DFT results

crystal & space group & theory & enthalpy of formation [eV/atom] & experiment \\
\hline
hcp TcH & - & r²SCAN & -0.08 & - \\
KNaO & P4/nmm & r²SCAN & -1.26 & - \\
KZn(SO₄)Br & P4/n & r²SCAN & -1.67 & - \\
YPtAl & Pnma & r²SCAN & -1.24 & - \\
Cs₂PtAt₆ & I4/mmm & r2SCAN+rVV10 & -0.77 & - \\
YBeAlSi₂ & P3m1 & r²SCAN & -0.33 & - \\
MgAg₇ & P4/mmm & r²SCAN & -0.04 & - \\
HgBeCl₃ & P1̄ & r2SCAN+rVV10 & -1.29 & - \\
Bi₂O₃ (bismuth trioxide) & P3̄m1 & r²SCAN & -1.18 & Bi2O3 (monoclinic, P21/c): formation enthalpy = -574 kJ/mol (298 K) \\
MoNiB₂ & Pnma & r²SCAN & -0.42 & - \\
PdAu & P6̄m2 & r²SCAN & -0.05 & - \\
Mg₃ONBr & R3m & r2SCAN+rVV10 & -1.73 & - \\
thenardite (Na2SO4) & Fddd & r2SCAN+rVV10 & -2.01 & formation enthalpy = -1384.5 kJ/mol, or -2.0499 eV/atom (298 K) \\
ordered K₀.₅Na₀.₅AgCl₂ & P4/mmm & r²SCAN & -1.35 & - \\
ScNi₃B & Pm3̄m & r²SCAN & -0.41 & - \\
c-boron monophosphide & - & r2SCAN+rVV10 & -0.49 & formation enthalpy = -29 kcal/mol (cubic, 295 K, from violet phosphorus) \\